Computed values

Crystal & Functional & Remark & Result \\
\hline
cyclo[C(CHCH)CCCHCHCH]_ad + O_ad → cyclo[C(CHC)CCCHCHCH]_ad + OH_ad on the (321) surface of Mo & harmonic transition-state theory on optB88-vdW//rev-vdW-DF2 & the same calculation in rev-vdW-DF2 missed its lab check on barriers & log10 of the forward rate constant in site⁻¹ s⁻¹ at 200 °C and unit coverages 2.0; log10 of the forward rate constant in site⁻¹ s⁻¹ at 300 °C and unit coverages 4.0; log10 of the forward rate constant in site⁻¹ s⁻¹ at 400 °C and unit coverages 5.3; log10 kb (s⁻¹ per site, unit coverages) at 300 °C 6.0 \\
HCOOH* dissociation into HCO* and OH* on Rh(111) & harmonic transition-state theory on RPBE//rev-vdW-DF2 & - & log10(kf/s⁻¹) at 200 °C 4.0; log10(kf/s⁻¹) at 300 °C 5.4; log10(kf/s⁻¹) at 400 °C 6.4; log10 kb (s⁻¹ per site, unit coverages) at 300 °C 9.0; log10 of the reactive uptake coefficient per gas-surface collision at T = 300 °C -10.5 \\